DD-PBE0 predicts that HfZrPtSe₆ (hafnium zirconium platinum selenide) (space group Cm) has a computed band gap of 1.0 eV.

PET-MAD-S 1.6+D3(BJ) (machine-learned potential) predicts that C₆H₂₂F₄N₂Sn (space group P-1) has a formation energy of -0.6 eV per atom.